RuIrCuNi [P4mm] | SevenNet-l3i5 (machine-learned potential) | shear modulus (VRH average): 81.71 GPa | Young's modulus E in the Hill approximation: 220.3 GPa | second-order elastic constant C11: 403.3 GPa | second-order elastic constant C12: 181.7 GPa | second-order elastic constant C13: 210.9 GPa | second-order elastic constant C33: 241.3 GPa
Zn2SSe [P3m1], +0.5% biaxial strain in the (0001) plane | PBE (remark: without LO-TO splitting) | ω_max(Γ): 283 cm⁻¹
Cu2GeO2 [C2/c] | MACE-MPA-0 (machine-learned potential) (remark: without LO-TO splitting) | ω_max(Γ): 528 cm⁻¹
SiC [No. 44] | PBE | computed band gap: 0.40 eV; vs experiment: SiC (6H): band gap = 3.03 eV (indirect; same value listed for 0 K and room temperature)
MgPbAl4O8 [F-43m] | MACE-MPA-0 (machine-learned potential) (remark: without LO-TO splitting) | ω_max(Γ): 781 cm⁻¹
La3NbO7 [Cmcm], +2.4% uniaxial strain along [100] | LDA | harmonic mean of the directional hole effective masses: 1.926 mₑ | strain energy per atom: 4.450 meV/atom | stress along the uniaxial loading direction (positive for tension): 4.389 GPa
NbWMo2Se8 [No. 156], biaxially strained by -3% in the (0001) plane | optB88-vdW | electronic DOS in a window of about ±0.4 eV centered on the Fermi energy: 0.252 states/eV per atom
YSc2InN4 [I4/mmm] | PBEsol (remark: without LO-TO splitting) | ω_max(Γ): 540 cm⁻¹
HfTi4C2N3 [No. 44], biaxially strained by +1% in the (001) plane | PBE | electronic DOS in a window of about ±0.2 eV centered on the Fermi energy: 0.330 states/eV per atom | strain energy per atom: 3.550 meV/atom | average of the two in-plane principal stresses (tension taken as positive): 5.614 GPa
WS2 [No. 194], biaxially strained by -1.2% in the (0001) plane | GW (G₀W₀@LDA) | computed band gap: 1.40 eV; vs experiment: unstrained WS2 (P63/mmc): band gap = 1.35 eV (indirect)
Ag2CuBi [No. 156] | RPBE (remark: doubtful) | mean carrier speed at the Fermi energy: 8.422 10⁵ m/s
Hf3SSe5 [No. 156], at a pressure of 1 GPa | PBE+D3(BJ) (remark: without LO-TO splitting) | ω_max(Γ): 307 cm⁻¹